Computed values

* ordered Sn0.5Si1.5Te3 (No. 166): DFT (PBE) magnetic moment per atom 0.00 Bohr magnetons per atom
* La2O2(TeO3) (No. 4): DFT (PBE) magnetic moment per atom 0.00 Bohr magnetons per atom
* ScTiFe3Si (No. 186): DFT (r2SCAN) largest local moment 2.18 Bohr magnetons, μ0M 0.59 T, absolute value of the spin polarization at EF 29 %
* NaBa2Lu5O10 (P21/c): hybrid DFT (HSE06) magnetic moment per atom 0.00 Bohr magnetons per atom
* RbTlBr3 (No. 12): r2SCAN+rVV10 mean atomic volume 33.2 Å^3/atom
* tetragonal TlInSe2 (No. 140): rev-vdW-DF2 E_form -0.52 eV atom⁻¹
* Ba2EuO3 (P-3m1): r2SCAN+rVV10 E_form -2.90 eV atom⁻¹
* Na2Fe3O5 (No. 164): r2SCAN+U E_form -1.70 eV atom⁻¹